DFT results

formula, space group, method, remark, result
Ba3RhN3, P6_3/m, DFT-r2SCAN, -, nearest neighbours (Rh–N) 1.87 Å; nearest neighbours (Ba–N) 2.83 Å
TaPt, P4/mmm, DFT-r2SCAN, -, elastic constant (C11) 508 GPa; elastic constant (C12) 104 GPa; elastic constant (C13) 180 GPa; elastic constant (C33) 463 GPa; elastic constant (C44) 162 GPa; elastic constant (C66) 52.2 GPa
Ti2Au3Al, P2/m, DFT-r2SCAN, -, energy of formation -0.45 eV/atom
Pd7Cu3, C2/m, DFT-r2SCAN, -, interband ε2 (3 eV) 10; interband ε2 (5 eV) 5.6
Ti3AlC, Cmcm, DFT-r2SCAN, "metallic, and in good metals electrons carry most of the heat", bulk over shear modulus 1.37; longitudinal sound speed 8.35 km/s; transverse sound speed 5.08 km/s; mean sound speed 5.61 km/s; Debye temperature 687 K; minimum lattice thermal conductivity 1.7 W/(m K)
TiNiP2, Pnma, DFT-r2SCAN, -, colour CIELAB (L*) 75; colour CIELAB (a*) -1; colour CIELAB (b*) 4; colour CIELAB (C*) 4
Ti4InC, Cmcm, DFT-r2SCAN, -, volume 15.8 Å³/atom
Ba2GaMoO6, I4/mmm, r2SCAN+U, -, mean spins with what they induce (Mo) 1 μB